Computed values

Q: What does DFT (r2SCAN) give for Pb2SnV6O18 (space group R3m)?
A: The net spin moment is 0.00 μB per atom.

Task: estimate the HSE06+D3(BJ) result for tetragonal RbNaS (space group P4/nmm, no. 129).
Answer: computed smallest valence-to-conduction band gap at the same k-point 3.572 eV